formula, space group, functional, result
C17H17FO2, P-1, r2SCAN+rVV10, average partial charge on carbon by Bader partitioning 0.13 e; average partial charge on hydrogen by Bader partitioning 0.05 e; average partial charge on oxygen by Bader partitioning -1.20 e; average partial charge on fluorine by Bader partitioning -0.70 e
Sc2Hf3Al, Cmmm, r²SCAN, Re εr at 633 nm wavelength -6.9; imaginary part of the dielectric constant at a wavelength of 633 nm 17
Y2Mn2B2C, C2/m, r²SCAN, average spin moment per Mn atom including induced moments 1.69 μ_B
CaB4, P4/mbm, r²SCAN, unscreened Drude plasma frequency ħω_p 2.77 eV; lowest unscreened intraband plasma energy over electric-field directions 2.59 eV; lowest plasmon energy ħω_pl 17.90 eV; threshold photon energy ħω_ib for interband absorption 0.52 eV; solar absorptance of an opaque sample 69 %; T_vis of a 10 nm film 55 %